Computed values

We ran LDA on Co3Pt3Al2 [Fmmm] (spins ferromagnetic) and found that its density of states within about 0.4 eV of the Fermi energy is 1.140 states/eV per atom, its spin polarization near E_F is -57.43 % and its largest single-site spin moment (m_max) is 1.409 μB.

When an ultrathin sheet of tin scandium telluride SnSc2Te4 is calculated with r2SCAN+SOC, the electron affinity is 4.54 eV.